At the DFT (LDA) level, CdTe2 [Pa-3] (remark: doubtful: the gap is so narrow that the bands may be inverted) shows a CBM effective mass of 0.20 m0.
At the DFT (PBEsol) level, tetragonal CuBS2 [I-42d] shows a CBM effective mass of 0.44 m0.
At the DFT (r2SCAN) level, monoclinic MoW3S6Se2 [Cm] (-1.6% strain applied along the [001] axis) (remark: doubtful) shows a CBM effective mass of 0.51 m0.
At the RPBE level, CaSrTi2O6 [P4/mmm] (at 6 GPa) shows a CBM effective mass of 0.56 m0.
At the DFT (PBEsol) level, matlockite-type SrFBr [P4/nmm] (+5.4% [001]/[110] shear strain) shows a CBM effective mass of 0.51 m0.
At the DFT (r2SCAN) level, cubic CsGeI3 shows a CBM effective mass of 0.10 m0.
At the DFT (r2SCAN) level, Ga2ScAlO6 [P1] (+1.5% biaxial strain in the (100) plane) shows a CBM effective mass of 0.36 m0.
At the DFT (LDA) level, hexagonal SnZnSSe [P-6m2] shows a CBM effective mass of 0.76 m0.